Calculated properties

r²SCAN gives a neutral Cd vacancy (V_Cd) (site 1 of 2) in ZnCdMgO3 (P3m1, trigonal) (36-atom cell) a total spin moment m_s of the cell of 2 μ_B and a max. atomic spin moment m_s of 0.521 μ_B.
PBE gives a neutral Ga vacancy (site 4 of 4) in Ga2AlAs3 (P1) (24-atom cell) (remark: doubtful) a total spin moment m_s of the cell of 0.179 μ_B and a max. atomic spin moment m_s of 0.040 μ_B.